Computed values

When the reaction Si3H8(g) + H* → Si2H5* + SiH4(g) (exchange with a surface group; the molecule's Si atom gives one of its own H atoms to the leaving group, and takes the surface's) at a surface Si atom on H-passivated Si(111) (simulation cell of area 1.15 nm²) is calculated with transition-state theory on r²SCAN+rVV10 (remark: not checked against measurements), the log10 of the rate of crossing the barrier in s⁻¹ (from the gas at 1 Torr, per free site, 400 °C) is -9.9, the log10 of the rate of crossing the barrier in s⁻¹ (from the gas at 1 Torr, per free site, 600 °C) is -7.2, the log10 of the rate of crossing the barrier in s⁻¹ (from the gas at 1 Torr, per free site, 800 °C) is -5.5, the log10 of the rate of crossing the barrier in s⁻¹ (from the gas at 1 Torr, per free site, 1000 °C) is -4.3, the log10 of the rate constant of crossing the barrier in s⁻¹ (from the adsorbed state, 400 °C) is -0.7 and the log10 of the rate constant of crossing the barrier in s⁻¹ (from the adsorbed state, 600 °C) is 2.2.
When the ligand transfer F* + CCl4 → Cl* + CFCl3, which hands Cl to a top Al atom (originally bonded to 2 O and 2 F) on fluorinated α-Al2O3(0001), with 10.2 F per nm² (1.37 nm² cell) is calculated with transition-state theory on RPBE//r²SCAN+rVV10 (remark: r2SCAN+rVV10 missed its lab check on barriers; the starting site has a lower form), the log10 of the rate of crossing the barrier in s⁻¹ (from the gas at 1 Torr, per free site, 150 °C) is -12.2, the log10 of the rate of crossing the barrier in s⁻¹ (from the gas at 1 Torr, per free site, 250 °C) is -9.5 and the log10 of the rate of crossing the barrier in s⁻¹ (from the gas at 1 Torr, per free site, 350 °C) is -7.7.